| Formula | Space group | Case | Theory | Remark | Substitutional energy [eV] |
|---|---|---|---|---|---|
| Si$_{7}$GeSn$_{6}$ | #44 | magnesium at the tin position (MgSn) (site 6 of 6), substituted fraction x = 1/12 | HSE | doubtful: it includes the strain energy of another functional's geometry | 1.66 |